Calculated properties

- ordered Hf0.75Zr0.25(11-20) surface [P-6m2, hexagonal], 4.8 Å thick: GGA-PBE E_vac − EF 3.38 eV
- WMoSSe3 [Cm, monoclinic], 2D sheet, layer count 2: r2SCAN+rVV10 directional harmonic mean hole mass ⟨1/mh*⟩⁻¹ 1.147 m0
- CoSbS [P213], (001) surface, 11.7 Å film: LAK (remark: doubtful: it includes the strain energy of another functional's geometry) E_surf 0.81 J/m2
- InAs, (110)-oriented slab, film thickness ~11 Å: GGA-PBE ionization potential (IP) 4.84 eV
- Hg2SeTe [R3m], (11-20) surface, 6.9 Å film: GGA-PBE calculated Eg 0.66 eV
- InScNP [R3m], (11-20) surface, 3.8 Å film: GGA-PBEsol EA 3.44 eV
- AgRu [P-6m2], (11-20) surface, 5.4 Å film: GGA-PBE calculated Eg 0.00 eV
- ScInO3 [R32], neutral Sc vacancy, 40-atom cell: GGA-PBE total spin moment per cell 3 μB, largest local spin magnetic moment μ_spin 0.430 μB
- AgCuBr2(11-20) surface [P3m1, trigonal], 4.2 Å thick: DFT-LDA (remark: doubtful: it includes the strain energy of another functional's geometry) E_surf 0.29 J/m2
- ScGaS3 [P3m1, trigonal], 2D sheet, 1 layer thick: GGA-PBE (remark: doubtful) ionization potential (IP) 7.00 eV
- NbSiC2 [P3m1, trigonal], Nb-site Mo (site 2 of 2), substituted fraction x = 1/8: r2SCAN meta-GGA mean density of states in a window of roughly ±0.4 eV centred on EF 0.291 states/eV per atom
- CdZnSiO4 [I212121], P substituting for O (site 2 of 2), 1 in 16: revTPSS total spin moment per cell 1 μB, largest local spin magnetic moment μ_spin 0.336 μB